Calculated properties

KTl3(SeO3)2 (C2/m), N at the O position (NO) by the study of a defect (r2SCAN, against HSE06's band edges, with one trapped carrier's self-interaction removed) → defect's formation energy in mid-gap, under the growth that favours it 3.35 eV
(NH4)8(SeO3I)(IO4)7 (P1) by HSE06+D3 → formation energy -0.36 eV per atom
RbKAl2Ta2O6F6 (Cm) by r²SCAN → volume 14.4 Å³ per atom
Ca2PbZrO6 (P21/c) by r²SCAN → formation energy -2.77 eV per atom